Computed values

According to r²SCAN, Cu as a dilute alloying solute in B32Co3Mn5 [#10] has an E_sol(Cu) of 1.71 eV, a copper solution energy E_sol at saturation of 1.71 eV and a change in supercell volume due to one Cu atom of 1.9 Å^3. At the r²SCAN level, BK2N2O4Y3 [#166] shows an atomic volume of 15.4 A^3/atom.